4H-SiC, Si vacancy neighboring substitutional vanadium on the Si site, 4H polytype, charge -2, spin 1/2, on the hexagonal site of Si and the quasi-cubic site of Si, about C1 symmetry, nucleus: V with 4 C at 1.77 to 2.08 Å, part of the defect, 4.38 Å from the atom with the most spin by hybrid DFT (HSE06) (remark: transition-metal guests' couplings missed their lab check; the ground state is unsure; the orbital term is left out, and may be large) -> principal ⁵¹V hyperfine coupling constant of smallest magnitude 0.78 MHz, principal ⁵¹V hyperfine coupling constant of intermediate magnitude -6.29 MHz, strongest principal component of the vanadium-51 hyperfine coupling 14.8 MHz, core-polarization contribution to the isotropic ⁵¹V hyperfine coupling constant 19.2 MHz